DFT results

SnGe₅Se₁₂ (C2, monoclinic), [100] axis strained uniaxially by -1% by r²SCAN => lattice parameter along the a axis 12.32 Å, b 7.482 Å, length of lattice vector c 13.60 Å, mass per unit volume 4.239 g/cm^3, average nearest-neighbor distance ⟨dNN⟩ 2.377 Å, minimum distance from Sn to its nearest neighbors 2.553 Å
Ti₅Mg₄ (I4/mmm, tetragonal) by PBEsol => mass per unit volume 3.351 g/cm^3, average nearest-neighbor distance ⟨dNN⟩ 2.818 Å, lattice parameter along the a axis 10.50 Å, length of lattice vector c 3.025 Å, mean distance between the magnesium site and the 14 closest atoms 3.117 Å
SrCuTeO6 (P-31m) by PBEsol => D(E) averaged from about 0.4 eV below to about 0.4 eV above EF 0.397 states/eV per atom, electron spin polarization in an energy window around EF 20.11 %, largest atomic spin magnetic moment 0.143 μB, E − E(P312 ordering) 231.7 meV atom⁻¹
MgCu₂SiSe₄ (I4̄2m, tetragonal) by PBEsol => lattice parameter along the a axis 5.675 Å, length of lattice vector c 10.78 Å, mass per unit volume 4.741 g/cm^3, average nearest-neighbor distance ⟨dNN⟩ 2.365 Å; vs lab value: MgCu2SiSe4 (orthorhombic, Pmn21): density = 4.676 g/cm³ (single crystal, calculated from X-ray cell)
Hf₃Ti₂Se₉Te (P3m1, trigonal) by r2SCAN+D3(BJ) => V/N 24 Å³ per atom
ScCu₇O₁₂ (Im3̄, cubic) by optPBE-vdW => D(E) averaged from about 0.4 eV below to about 0.4 eV above EF 0.415 states/eV per atom
Cd₂Al₂Se₃Te₂ (P3̄m1, trigonal), biaxially strained by +3% in the (0001) plane by PET-MAD-S 1.6+D3(BJ) (machine-learned potential) => strain energy 14.18 meV atom⁻¹, half-trace of the in-plane stress tensor (compression negative) 2.715 GPa
Ca₇As₃O₂ (I4/mmm, tetragonal) by PBEsol => C33 88.87 GPa, C44 34.73 GPa, isotropic Poisson ratio (VRH) 0.255, longitudinal wave speed cL in a polycrystal 5.499 km s⁻¹, S-wave velocity of the polycrystalline material 3.155 km s⁻¹, Debye temperature ΘD from the average sound velocity 376.8 K
Ni₂CuAl₄ (C2/m, monoclinic) by HSE06 => formation enthalpy -0.3 eV per atom
MgPt₄Ag (F4̄3m, cubic) by LDA (VWN) (remark: doubtful) => D(E) averaged from about 0.2 eV below to about 0.2 eV above EF 0.482 states/eV per atom
InAlPSb (P21/m) by AM05 (remark: doubtful: it includes the strain energy of another functional's geometry) => formation enthalpy -0.1 eV per atom
Ba₃SeO₆ (R3̄, rhombohedral) by HSE06 => calculated bandgap energy 4.8 eV